Simulation summary

Crystal; Symmetry; System; Functional; Result; measured
TaPd2Cu; I4/mmm, #139; -; LDA; lowest zone-center optical phonon frequency (negative if imaginary) 149.7 cm⁻¹; -
zincblende SiC; -; (111) biaxial strain, ε = -1%; GGA-PBEsol; "lowest zone-center optical phonon frequency (negative if imaginary) 797.0 cm⁻¹; average high-frequency dielectric constant 6.998; static refractive index n(0) averaged over directions 2.645; optical anisotropy Δn (ne − no) 0.017"; "unstrained SiC (3C, F-43m): electronic permittivity 6.52 (300 K); unstrained SiC (cubic, F-43m): refractive index 2.65 (at 589 nm); unstrained SiC (phase not stated): size of the birefringence 0.043 (single crystal, at 589 nm)"